Calculated properties

Task: estimate the r2SCAN+rVV10 result for MoCl5 adsorbed on 1 ML H(fcc)/Ru(0001) (1.01 nm² periodic slab model) (remark: crowded by its periodic images; the adsorbed molecule is an ion).
Answer: d_min(Cl_molecule–Ru_surface) 3.06 angstrom, maximum relative elongation of the molecule's Mo–Cl bonds on adsorption 5 % and q_Bader of the adsorbed molecule -0.41 e